formula	space group	functional	computed band gap [eV]
InAlBi2	I-42d	HSE06 hybrid DFT	0.00
LaPuH2Cl4	P-6m2	HSE06 hybrid DFT	3.44
Ag3ReBr2Cl6	C2/m	HSE06 hybrid DFT	0.00
Li2Cr(CO3)(PO4)	P21	HSE06 hybrid DFT	5.19
K3In3OsO8	R-3m	HSE06 hybrid DFT	1.68
K3NaU3S8	R-3m	HSE06 hybrid DFT	2.34
Mg2ZnSe2S	Cmc2_1	HSE06 hybrid DFT	3.54
Zr2Cu3Zn9	Cmcm	r2SCAN meta-GGA	0.00